{"compound": "Ti₂F₃I₃", "space_group": "Amm2", "method": "r2SCANh", "computed band gap [eV]": 1.32}
{"compound": "La2SnI2", "space_group": "P-3m1", "system": "sheet, 2 layers", "method": "HSEsol", "computed band gap [eV]": 0.49}
{"compound": "Fe₂Co₂Pd", "space_group": "I4/mmm", "system": "(110) slab, slab thickness = 7.9 Å", "method": "PBEsol+DMFT", "computed band gap [eV]": 0.00}
{"compound": "MgCd3Zn2S6", "system": "(10-10) film, about 12 Å thick ({11-20} on the underlying hexagonal axes)", "method": "TM", "computed band gap [eV]": 2.30}
{"compound": "Zr2Nb", "space_group": "P4/nmm", "method": "optPBE-vdW", "computed band gap [eV]": 0.00}
{"compound": "Rh₂Pt", "space_group": "P-3m1", "system": "(0001) slab, slab thickness = 13.2 Å", "method": "DFT-HSE06", "computed band gap [eV]": 0.00}
{"compound": "BaPdAs", "space_group": "P-6m2", "system": "(11-20) surface, 6.5 Å film", "method": "HISS", "computed band gap [eV]": 0.00}
{"compound": "PbCd2ZnSe4", "space_group": "Cm", "system": "(010) surface, 10.6 Å film", "method": "HSEsol", "computed band gap [eV]": 1.75}